Simulation summary

CdZn2Se2Te [P3m1] by PBEsol => Debye temperature derived from elastic moduli 219.1 K
tetragonal AlGa2SbAs2 [I-4m2, No. 119] by PBEsol => Debye temperature derived from elastic moduli 311.1 K
tetragonal Hg2Pt [P4/mmm, No. 123] by PBEsol => Debye temperature derived from elastic moduli 173.5 K [lab value: Debye temperature = 167 K (tetragonal, 199Hg Mössbauer recoil-free fraction)]
zinc-blende germanium carbide by GFN1-xTB (tight binding) => Debye temperature derived from elastic moduli 623.0 K